Calculations on TaZnNO2 [I4/mcm, #140] with MACE-MPA-0+D3(BJ) (machine-learned potential) yield a heat of formation of -1.5 eV/atom.

With WC, we obtain for Ca3MgO [Pm-3m] (on the lattice of Ba3MgO) an electronic DOS in a window of about ±0.2 eV centered on the Fermi energy of 0.600 states/eV per atom.

With PET-OMAD-S (machine-learned potential), we obtain for Al2Ag2S2TeSe [P1, #1] (remark: without LO-TO splitting) a highest optical phonon frequency at Γ of 415 cm^-1.

Calculations on ZnCd2MgTe4 [R3m, #160] with HISS+SOC yield a calculated smallest valence-to-conduction band gap at the same k-point of 1.794 eV.

Calculations on WPt3 [P4/mmm] with DFT (PBEsol) yield a ρλ figure of merit for basal-plane transport of 5.488 10⁻¹⁶ Ω m² and a c-axis resistivity–mean free path product of 11.95 10⁻¹⁶ Ω m².

Calculations on WRuCoNi [Pmmm] (+1% biaxial strain in the (001) plane) with OFR2 yield an electronic DOS in a window of about ±0.2 eV centered on the Fermi energy of 0.638 states/eV per atom, a Fermi-surface average of vF of 3.157 10⁵ m/s, a spin polarization near EF of -8.88 % and a highest spin moment of any atom of 0.794 μ_B.

Calculations on SrPb3O4 [Pm-3m, #221] with TM yield a cell volume per atom of 17 A^3/atom.

With MS2, we obtain for Ga3PAs2 [P3m1] (+1% uniaxial strain along [0001]) a cell volume per atom of 22 A^3/atom.

Calculations on NiLa [Cmcm, #63] with r2SCAN+rVV10 yield an electronic DOS in a window of about ±0.2 eV centered on the Fermi energy of 0.806 states/eV per atom and a Fermi-surface average of vF of 4.127 10⁵ m/s.

Calculations on Ge2SiC [P-4m2, #115] with hybrid DFT (HSE06) yield a calculated VBM–CBM gap of 0.0 eV.

Calculations on CuPt2Nb [Pmmm, #47] with HISS+SOC yield a cell volume per atom of 15 A^3/atom.

With DFT (r2SCAN), we obtain for HfZr2Se3Te3 [Cm] (remark: doubtful: it includes the strain energy of another functional's geometry) a heat of formation of -1.3 eV/atom.

Calculations on AlGaB2N4 [Amm2, #38] (biaxial ε∥ = -0.8%, (001) plane) with PET-OMAD-S (machine-learned potential) yield a cell volume per atom of 8 A^3/atom.

With DFT (r2SCAN), we obtain for AuSr2N [R-3m, #166] (remark: doubtful) a hole effective mass mh* harmonically averaged over directions of 1.663 m0.

Calculations on CuSr2O3 [Immm, #71] with DFT (LDA) (remark: doubtful: it includes the strain energy of another functional's geometry) yield a heat of formation of -2.5 eV/atom.

With SevenNet-l3i5 (machine-learned potential), we obtain for Al2Pt2LaZn [P-3m1, #164] a cell volume per atom of 19 A^3/atom.